Simulation summary

the first intermediate in the aqueous oxidation of the Si-H bond of SiH2(NH2)-H (a cluster model of hydrogen-rich nitride or polysilazane) by HO2⁻ (3 further explicit waters, etchant at 1 mol/L, multistep oxidation; at this point: adduct) was studied in B3LYP-D4/C-PCM, where its Si-H distance (bond to the leaving group) equals 1.509 Å, its Si-O distance (new bond) equals 1.900 Å and its angle between the new bond and the bond to the leaving group equals 79 degrees.
The O atom (of those within 4 Å) whose 1s level changes most at an O vacancy (charge +2) in non-crystalline InGaZnO4 was studied in r²SCAN with a full core hole (remark: such values missed their lab check; a learned potential made the glass; some sites include a lasting rearrangement of the glass), where its shift of the onset of the O K-edge absorption (relative to the same atom without the defect, highest of 71 sites) equals 1.02 eV, its scatter (1σ) of the shift of the onset of the O K-edge absorption (over 71 sites) equals 0.37 eV, its shift of the onset of the O K-edge absorption (relative to the same atom without the defect, mean over the 5 sites where it's bonded to 2 In and 1 Ga) equals -0.47 eV and its shift of the onset of the O K-edge absorption (relative to the same atom without the defect, mean over the 3 sites where it's bonded to 3 In) equals -0.09 eV.
Within HSE06//r²SCAN+rVV10, the removal of one surface atom as ZrCl4(g) on reorganized form of the bare monoclinic ZrO2 (001) facet after HCl adsorption to a coverage of 8.4 nm⁻² (1.07 nm² cell) (remark: not checked against measurements; a rebuilt layer, which a real surface needn't reach; an upper bound) is found to have a removal energy (at the easiest site found, with any ligands taken from the surface) of 0.94 eV.
Al on Hf's site next to interstitial Li in monoclinic HfO2 (P21/c) (charge +1, spin 1/2, about C1 symmetry) was studied in HSE06, where its net spin on all the Al atoms equals -0.01 electrons, its net spin on all the Hf atoms equals -0.02 electrons, its net spin on all the Li atoms equals 0.00 electrons and its net spin on all the O atoms equals 1.03 electrons.